First-principles data

## ScHfIrPd (space group F-43m)
PET-OMat-S (machine-learned potential) results
remark: without LO-TO splitting
ω$_{max}$(Γ): 226 1/cm